Formula, Symmetry, System, Theory, Remark, Result
Cr2 Ir1 Rh1, "Pmm2, #25", -, r2SCAN, -, T_N 695 K; width of the magnon spectrum 338 meV
CoAu2Sn4, C2/m, -, r2SCAN, -, asymmetry parameter of the electric field gradient at Co 0.32; EFG tensor eigenvalue V_zz for Au -19.5 ×10²¹ V/m²; asymmetry parameter of the electric field gradient at Au 0.33
Sr6NiPt, P-31c, -, r2SCAN, -, magnitude of e²qQ/h at the Ni site 1.85 MHz; max. NQR freq. (Ni) 0.924 MHz; EFG tensor eigenvalue V_zz for Pt 1.69 ×10²¹ V/m²; asymmetry parameter of the electric field gradient at Pt 0.00
As4 Sn1 Te7, "P-3m1, #164", -, HSE06 + SOC, -, intrinsic a-axis thermopower at room temperature -57 μV K⁻¹; intrinsic a-axis thermopower at 600 K -12 μV K⁻¹; intrinsic a-axis thermopower at 900 K -30 μV K⁻¹; intrinsic S_cc(300 K) 520 μV K⁻¹; intrinsic S_cc(600 K) 312 μV K⁻¹
CdSnVF6, P-31c, -, r²SCAN + SOC, -, magnetocrystalline anisotropy energy 0.0064 meV per magnetic atom
Pnma BiF3(010) on top of Pn-3m SiC2N4(100), -, -, r²SCAN+rVV10 with HSE06 band edges, this method missed its lab check, conduction band offset ΔE_c (positive if lower in the substrate) -2.25 eV
a-Si0.1Sb0.16Te0.074S0.666, -, -, HSE06, a learned potential made the glass; the network and its density may be an artifact of the potential, calculated gap without tail states 2.503 eV
Na5NpO6, C2/m, electrons, HSE06 + SOC, "The electrons are so heavy that they may hop rather than move in bands, which the calculation assumes", 600 K Seebeck coefficient when doped to 1e+18 carriers per cubic centimeter -816 μV K⁻¹; 600 K Seebeck coefficient when doped to 1e+19 carriers per cubic centimeter -617 μV K⁻¹; 600 K Seebeck coefficient when doped to 1e+20 carriers per cubic centimeter -418 μV K⁻¹; 600 K Seebeck coefficient when doped to 1e+21 carriers per cubic centimeter -214 μV K⁻¹
B2 Co5 P1, "I4/mcm, #140", -, r2SCAN, -, real relative permittivity (n² − k²) at 633 nm -0.71
K2NiF4-type Ba2SnO4, -, "native Ba interstitial, in the growth that favours it most", r²SCAN with HSE06 band edges, further charges may be stable, defect formation enthalpy with the Fermi energy at midgap 3.33 eV
Cs1 K2 O8 P2 Sc1, "P-3m1, #164", at 300 K, r2SCAN, -, median mean free path of heat-carrying phonons 3.3 nm; median τ of heat-carrying phonons 1.4 ps
Nb1 Pd3 Pt4, "I4/mmm, #139", -, r2SCAN, -, EFG tensor eigenvalue V_zz for Pt -6.93 ×10²¹ V/m²; asymmetry parameter of the electric field gradient at Pt 0.09